According to HSE06, Ga3Al3P4Sb2 (P3m1) has an E$_{form}$ of -0.41 eV/atom.
According to HSE06, cubic AcKCl$_{4}$ (Fd-3m) has an E$_{form}$ of -2.45 eV/atom.
According to r2SCAN, TiVS2 (P-31m) has an E$_{form}$ of -1.29 eV/atom.
At the r2SCAN level, La2Pd4Pt2Al (C2/m) shows an E$_{form}$ of -0.98 eV/atom.